DFT results

formula & symmetry & case & method & remark & result \\
\hline
InZn₂AuLa (100) & I4̄m2 & 8.7 Å thick layer & AM05 & doubtful & density of states N(E) averaged over approximately EF ± 0.2 eV 0.515 states/eV per atom \\
VWS₄ & Cm & - & rev-vdW-DF2 & - & density of states N(E) averaged over approximately EF ± 0.2 eV 0.507 states/eV per atom \\
LaBa₄O₅ (100) & I4 & 12.8 Å thick layer & DFT-r2SCAN & - & density of states N(E) averaged over approximately EF ± 0.2 eV 0.266 states/eV per atom \\
CuRh₃Sc₄ (110) & P4/mmm & 4.5 Å thick layer & DFT-PBEsol & - & density of states N(E) averaged over approximately EF ± 0.2 eV 0.557 states/eV per atom \\
Al₃Zn & P4/mmm & - & LDA (VWN) & - & density of states N(E) averaged over approximately EF ± 0.2 eV 0.402 states/eV per atom \\
α-NiS (101̄0) & P6₃/mmc & 8.8 Å thick layer & DFT (LDA) & - & density of states N(E) averaged over approximately EF ± 0.2 eV 0.718 states/eV per atom \\
Ni₂PdPtFe₂ (101) & P4/mmm & 10.2 Å thick layer & HISS & - & density of states N(E) averaged over approximately EF ± 0.2 eV 0.311 states/eV per atom; spin polarisation near the Fermi level -20.23 % \\
AlCu₈ & - & film, in (100) orientation,, approx. thickness: 8 Å, orientation: {110} (parent cubic basis) & DFT-HSE06 & doubtful & density of states N(E) averaged over approximately EF ± 0.2 eV 0.230 states/eV per atom \\
TaSi (001) & P2₁3 & 7.5 Å thick layer & BEEF-vdW & - & density of states N(E) averaged over approximately EF ± 0.2 eV 0.507 states/eV per atom \\
Ti4C2SSe & P-6m2 & - & BEEF-vdW & - & density of states N(E) averaged over approximately EF ± 0.2 eV 0.295 states/eV per atom \\
CoIr₂Ru & - & film, in (100) orientation,, t_film ≈ 8 Å, surface ∥ parent {110}_tet, Pt replacing the outermost Ru & DFT-r2SCAN & - & density of states N(E) averaged over approximately EF ± 0.2 eV 0.971 states/eV per atom; spin polarisation near the Fermi level -13.56 %; largest local magnetic moment (spin contribution) 2.057 Bohr magnetons \\
HfPt3Pd4 & Immm & (010) surface, 9.9 Å film & r2SCAN+SOC & - & density of states N(E) averaged over approximately EF ± 0.2 eV 0.788 states/eV per atom \\